{"compound": "Al1 As6 B5", "space_group": "Pm", "system": "neutral arsenic-site vacancy (site 4 of 6), simulation box of 24 atoms", "method": "PBE+D3", "remark": "doubtful: the moment doesn't fit the electron count, so bands are partly filled on this k-mesh", "computed electronic gap between occupied and empty levels [eV]": 0.000}